First-principles data

Task: estimate the r²SCAN result for the (10-2) surface of Mg3Hf5O13 in P-1.
Answer: E_surf 1.45 J m-2

Q: What does r²SCAN give for the (0001) face of hexagonal GaNi3Sb in P-6m2 (spin polarization neglected)?
A: The E_surf is 1.57 J m-2.

Q: What does r²SCAN give for the (010) face of monoclinic barium disilicate in P2_1/c?
A: The E_surf is 0.38 J m-2.

Task: estimate the r²SCAN result for the (100) face of cubic Be3ZnTe4 in P-43m.
Answer: E_surf 0.62 J m-2

Q: What does r²SCAN give for the (023) face of orthorhombic AlZrHf2N in Cmcm?
A: The E_surf is 2.14 J m-2.

Task: estimate the r²SCAN result for the (10-17) surface of Nb3ReOs in R-3m.
Answer: E_surf 3.04 J m-2

Q: What does r²SCAN give for the (001) face of monoclinic Al3FeMnCrSi3 in C2/m (spin polarization neglected)?
A: The E_surf is 1.68 J m-2.

Q: What does r²SCAN give for the (201) face of tetragonal Ti2MnNdO6 in P4_2/nmc?
A: The E_surf is 1.37 J m-2.

Task: estimate the r²SCAN result for the (211) face of tetragonal Tl2Be15Ge15P32 in P-4 (remark: may be polar).
Answer: E_surf 1.13 J m-2

Task: estimate the r²SCAN+rVV10 result for the (100) surface of Ag11GaMoAs3Se16 in Pm.
Answer: E_surf 0.34 J m-2

Q: What does r²SCAN give for the (001) face of orthorhombic NbRhO4 in Pbcn?
A: The E_surf is 1.33 J m-2.

Task: estimate the r²SCAN result for the (10-14) face of rhombohedral CuScSb in R3m.
Answer: E_surf 1.25 J m-2

Task: estimate the r²SCAN result for the (11-21) face of hexagonal Sr3GeO in P6_3/mmc.
Answer: E_surf 0.69 J m-2

Q: What does r²SCAN+rVV10 give for the (10-11) face of rhombohedral Pt2BiP7F24 in R3m?
A: The E_surf is 0.13 J m-2.

Q: What does r²SCAN give for the (001) face of tetragonal Nb7BaO9 in P4/mmm?
A: The E_surf is 1.10 J m-2.

Task: estimate the r²SCAN result for the (110) face of orthorhombic Lu2Ca3Ge5 in Pnma.
Answer: E_surf 0.88 J m-2